Calculated properties

Compound & Case & Method & Remark & Zero-point energy correction to the activation energy for diffusion [eV] \\
\hline
an extra B atom in amorphous Ta4N5 & mean over cells & DFT (r2SCAN) & not checked against measurements; a most stable site has a host atom moved to another place, and a lower one may have been missed; the chain of hops may not join up in DFT; a learned potential made the glass & -0.05 \\
one chlorine atom introduced into the amorphous Ru$_{37}$Ta$_{37}$N$_{26}$ structure & averaged over cells & DFT (r2SCAN) & not checked against measurements; a most stable site has a host atom moved to another place, and a lower one may have been missed; an unconverged hop may be higher; a site's energy may be too low, if the glass itself settled; leaves out a cell with no converged saddle; a learned potential made the glass & 0.00 \\